triclinic NaLiCu2O4 (space group P-1), (010) in-plane biaxial strain of +1.5%, no out-of-plane cell relaxation by PBE => total energy per atom referenced to zero strain 1.794 meV/atom, average in-plane stress (σxx + σyy)/2 (tensile > 0) 2.085 GPa
trigonal Zn2SeTe (space group P3m1), (0001) plane strained biaxially by +2% by PBEsol+D3 => volume per atom 26 Å³/atom
trigonal Ga3P2As (space group P3m1), (0001) plane strained biaxially by +0.8% by LDA+SOC => effective mass of electrons 0.08 mₑ
Mo by SevenNet-0 (machine-learned potential) => GH 15.97 GPa, Young's modulus (Voigt–Reuss–Hill average) 46.93 GPa, elastic tensor component C11 321.0 GPa, elastic tensor component C12 217.3 GPa, elastic tensor component C44 5.19 GPa, ν_VRH 0.469; vs lab value: shear modulus 117 GPa (297 K), Young's modulus 324 GPa (wire), C11 460 GPa (single crystal, 293 K, ultrasonic), C12 176 GPa (bcc, single crystal, 298 K), C44 111 GPa (single crystal, 298 K), Poisson's ratio 0.32 (bcc, 298 K)
monoclinic InGaAl2P4 (space group Pm), Pm ordered phase, 46% dissimilar pairs by GFN1-xTB (tight binding) => volume per atom 23 Å³/atom
Co3Se4 (space group Fd-3m), on the lattice of Co3S4 by PBE => nearest-neighbor distance averaged over all atoms 2.155 Å, average Se-site bond length (4 nearest neighbors) 2.227 Å
LiAuI4 (space group P21/c), +1% biaxial strain in the (001) plane by HSE06@PBE => calculated Eg (direct) 1.136 eV
tetragonal Sr2TiNbO6 (space group P4/mmm), [001] axis strained uniaxially by +2.4% by PBEsol => density of states within about 0.2 eV of the Fermi energy 0.194 states/eV per atom, total energy per atom referenced to zero strain 6.364 meV/atom, longitudinal stress in uniaxial tension (+) or compression (−) 6.728 GPa
hexagonal Ti3W3SiGe2 (space group P-62m) by PET-OMat-S (machine-learned potential) => elastic tensor component C44 95.33 GPa
CsCl-type RuSi (space group Pm-3m) by PBE => volume per atom 13 Å³/atom
orthorhombic PbHg2ZnTe4 (space group Pmm2), (001) plane strained biaxially by +1% by PBE => total energy per atom referenced to zero strain 0.621 meV/atom, average in-plane stress (σxx + σyy)/2 (tensile > 0) 0.257 GPa
rhombohedral FePd (space group R-3m) by PBEsol => density of states within about 0.2 eV of the Fermi energy 0.842 states/eV per atom, electron spin polarization in an energy window around EF -66.69 %, maximum local spin moment 2.901 μB; vs lab value: FePd (CuAu (L1_0) type, ordered, P4/mmm): ordered moment 2.9 μB (for Fe, extrapolated to 0 K, neutron diffraction and magnetization)